Computed values

formula & symmetry & case & method & result & experiment \\
\hline
UGa2 & P6/mmm & - & GGA-PBE & density 10.05 g/cc; signed distance to the hull of all other phases (positive above) 151 meV atom⁻¹; cohesive energy of the solid 3.93 eV/atom; electronic density of states at the Fermi level N(E$_F$) 1.47 per eV per atom & density = 10.3 g/cm³ (AlB2 type, 298 K, X-ray density, X-ray diffraction) \\
MnCo4Al8 & I4/mmm & - & r²SCAN & density 4.83 g/cc; signed distance to the hull of all other phases (positive above) 127 meV atom⁻¹; cohesive energy of the solid 4.22 eV/atom; electronic density of states at the Fermi level N(E$_F$) 0.52 per eV per atom & - \\
PbAl2S4 & I422 & no spin & r2SCAN+rVV10 & density 4.04 g/cc; cohesive energy of the solid 4.37 eV/atom & PbAl2S4 (tetragonal): density = 4.17 g/cm³ (directly measured, not X-ray) \\
L12 VNi3 & Pm-3m & - & r²SCAN & density 8.57 g/cc; signed distance to the hull of all other phases (positive above) 66 meV atom⁻¹; cohesive energy of the solid 4.82 eV/atom; electronic density of states at the Fermi level N(E$_F$) 1.06 per eV per atom & - \\
CuCl & P6$_3$, hexagonal & - & r²SCAN & density 2.80 g/cc; cohesive energy of the solid 3.12 eV/atom & CuCl (F-43m): cohesive energy = 143 kcal/mol; CuCl (nantokite, F-43m): density = 4.136 g/cm³ (298 K) \\
Ag$_2$SrSiS$_4$ & I$\bar{4}$2m, tetragonal & - & r²SCAN & density 4.34 g/cc; signed distance to the hull of all other phases (positive above) -13 meV atom⁻¹; cohesive energy of the solid 4.02 eV/atom & density = 4.379 g/cm³ (tetragonal, X-ray density) \\
InCr3S6 & R-3 & - & r²SCAN & density 3.94 g/cc; signed distance to the hull of all other phases (positive above) 18 meV atom⁻¹; cohesive energy of the solid 4.02 eV/atom & - \\
ScTaN$_2$ & P6$_3$/mmc, hexagonal & - & r²SCAN & density 9.83 g/cc; signed distance to the hull of all other phases (positive above) -77 meV atom⁻¹; cohesive energy of the solid 7.26 eV/atom; electronic density of states at the Fermi level N(E$_F$) 0.01 per eV per atom & - \\
LiCo$_2$CrS$_4$ & R$\bar{3}$m, rhombohedral & - & r²SCAN & density 3.73 g/cc; cohesive energy of the solid 4.15 eV/atom & - \\
CsMgAuTe$_2$ & Cmme, orthorhombic & - & r²SCAN & density 5.56 g/cc; signed distance to the hull of all other phases (positive above) -4 meV atom⁻¹; cohesive energy of the solid 3.00 eV/atom & - \\
Y$_4$Ir$_2$CuBr$_2$ & I4/mmm, tetragonal & - & GGA-PBE & density 7.31 g/cc; signed distance to the hull of all other phases (positive above) 129 meV atom⁻¹; cohesive energy of the solid 5.10 eV/atom; electronic density of states at the Fermi level N(E$_F$) 0.74 per eV per atom & - \\
double perovskite Gd$_2$NiMnO$_6$ & - & - & GGA-PBE & density 7.72 g/cc; signed distance to the hull of all other phases (positive above) 1 meV atom⁻¹; cohesive energy of the solid 5.91 eV/atom & - \\
chalcopyrite NaPN2 & I-42d & - & GGA-PBE & density 3.08 g/cc; signed distance to the hull of all other phases (positive above) -163 meV atom⁻¹; cohesive energy of the solid 4.39 eV/atom & - \\
LiAsSe2 & Cc & - & r²SCAN & density 4.37 g/cc; signed distance to the hull of all other phases (positive above) -17 meV atom⁻¹; cohesive energy of the solid 3.02 eV/atom & - \\
Mn$_3$Fe$_2$F$_{12}$ & P2/c, monoclinic & - & r2SCAN+U & density 3.96 g/cc; signed distance to the hull of all other phases (positive above) 18 meV atom⁻¹ & - \\
Lu$_2$TeI$_2$ & R$\bar{3}$m, rhombohedral & - & r2SCAN+rVV10 & density 7.70 g/cc; cohesive energy of the solid 4.18 eV/atom; electronic density of states at the Fermi level N(E$_F$) 0.418 per eV per atom & - \\
AgTe$_3$ & C2, monoclinic & - & r²SCAN & density 5.97 g/cc; signed distance to the hull of all other phases (positive above) 79 meV atom⁻¹; cohesive energy of the solid 2.38 eV/atom; electronic density of states at the Fermi level N(E$_F$) 0.11 per eV per atom & - \\
RbFeF5 & Immm & - & r2SCAN+U & density 3.68 g/cc & - \\
MnAlSb2O6 & P1 & - & r2SCAN+rVV10 & density 4.88 g/cc; signed distance to the hull of all other phases (positive above) 39 meV atom⁻¹; cohesive energy of the solid 5.05 eV/atom & - \\
LaRh$_2$Te$_2$ & P4/nmm, tetragonal & - & r²SCAN & density 8.95 g/cc; signed distance to the hull of all other phases (positive above) 126 meV atom⁻¹; cohesive energy of the solid 4.76 eV/atom; electronic density of states at the Fermi level N(E$_F$) 0.41 per eV per atom & - \\
Tl2Ca2O5 & Cmc21 & - & r²SCAN & density 7.43 g/cc; signed distance to the hull of all other phases (positive above) -3 meV atom⁻¹; cohesive energy of the solid 4.39 eV/atom & - \\
Li$_2$CuO$_2$ & P2$_1$/c, monoclinic & - & r2SCAN+rVV10 & density 4.25 g/cc; signed distance to the hull of all other phases (positive above) 143 meV atom⁻¹; cohesive energy of the solid 4.04 eV/atom & Li2CuO2 (Immm): density = 3.68 g/cm³ (single crystal, X-ray diffraction) \\
Y2Fe & I4/mcm & - & GGA-PBE & density 5.39 g/cc; signed distance to the hull of all other phases (positive above) 124 meV atom⁻¹; cohesive energy of the solid 4.34 eV/atom; electronic density of states at the Fermi level N(E$_F$) 1.32 per eV per atom & - \\
AgMgO$_2$ & I4/mcm, tetragonal & - & r²SCAN & density 5.64 g/cc; signed distance to the hull of all other phases (positive above) 148 meV atom⁻¹; cohesive energy of the solid 3.98 eV/atom & - \\
Rb$_3$Fe$_4$Cl$_{12}$ & R$\bar{3}$, rhombohedral & - & r2SCAN+U+rVV10 & density 3.17 g/cc & - \\
H3Cl3O2 & Cm & - & r2SCAN+D4 & density 1.68 g/cc & - \\
AgTe$_2$Br & C2, monoclinic & - & r2SCAN+rVV10 & density 5.71 g/cc; signed distance to the hull of all other phases (positive above) 49 meV atom⁻¹; cohesive energy of the solid 2.59 eV/atom & - \\
L21 ScPt$_2$In & - & - & GGA-PBE & density 12.71 g/cc; signed distance to the hull of all other phases (positive above) -3 meV atom⁻¹; cohesive energy of the solid 5.28 eV/atom; electronic density of states at the Fermi level N(E$_F$) 0.47 per eV per atom & - \\
KNaTiO$_3$ & C2/c, monoclinic & - & r2SCAN+rVV10 & density 3.12 g/cc; signed distance to the hull of all other phases (positive above) -14 meV atom⁻¹; cohesive energy of the solid 5.30 eV/atom & - \\
InSiSe3 & C2/m & - & r2SCAN+rVV10 & density 5.02 g/cc; signed distance to the hull of all other phases (positive above) -52 meV atom⁻¹; cohesive energy of the solid 3.73 eV/atom & - \\
RbAgCdSe$_2$ & I$\bar{4}$m2, tetragonal & - & r2SCAN+rVV10 & density 5.75 g/cc; signed distance to the hull of all other phases (positive above) 1 meV atom⁻¹; cohesive energy of the solid 2.96 eV/atom & - \\
YMgAl & Imma, orthorhombic & - & GGA-PBE & density 3.40 g/cc; signed distance to the hull of all other phases (positive above) 45 meV atom⁻¹; cohesive energy of the solid 3.33 eV/atom; electronic density of states at the Fermi level N(E$_F$) 0.77 per eV per atom & - \\